otherwise clean InAs(110) surface, reaction C2H5* → H* + C2H4(g) (β-hydride elimination; the group's β H atom goes to a surface As atom that is three or more bonds from its site) at two bonded surface atoms (In-C2H5 and bare As), in-plane supercell area 1.57 nm² | rev-vdW-DF2//r2SCAN+rVV10 (remark: not checked against measurements; the initial surface has a lower form) | overall reaction energy, products separated 0.87 eV | reaction energy to the adsorbed products, before desorption 0.48 eV
the reaction CH3C* + O* → CH2C* + OH* on Ir(100) | rev-vdW-DF2 (remark: not checked against measurements) | reaction energy E_rxn, non-interacting separate adsorbates 0.07 eV
reaction Ti(CH3)2Cp2* + H* → Ti(CH3)2(Cp)* + CpH* on Si-terminated TiSi(210) (axes b < c < a) | RPBE//rev-vdW-DF2 (remark: this method puts whole depositions too far uphill) | reaction energy E_rxn, non-interacting separate adsorbates 0.32 eV
reaction CCHCHCHCHC* → 2 CHCHC* on Si/Ti-terminated C54-TiSi2(131) (axes a < b < c) | RPBE//rev-vdW-DF2 (remark: not checked against measurements) | reaction energy E_rxn, non-interacting separate adsorbates -0.24 eV